First-principles data

When TiPt2Zn2 (C2/m) is calculated with r²SCAN, the Bader volume averaged over Ti sites is 9.5 Å3, the Bader volume averaged over Pt sites is 19.9 Å3 and the Bader volume averaged over Zn sites is 11.9 Å3.